- amorphous InGaZnO4 with a low mass density of 5.24 g cm⁻³, Zn atom (with a share of the trapped electrons; neighbours O at 1.95 and 2.27 Å; H at 1.75 Å; nearest metal Ga at 2.32 Å; 1.75 Å from the defect) at an O vacancy holding one H (charge -1; as H on metal; the missing O was bonded to 1 In and 2 Zn; nearest metals Zn at 1.9 Å, In at 2.4 Å, Zn at 2.8 Å, Ga at 3.2 Å and Ga at 3.4 Å): HSE06 on r2SCAN geometries (remark: such values missed their lab check; a learned potential made the glass; metals trap two of the electrons, and in HSE06 such forms are almost never as stable as charge +1; the sign means little, as η is near 1) ⁶⁷Zn quadrupolar coupling constant C_Q 34.5 MHz, quadrupolar asymmetry parameter ηQ 0.98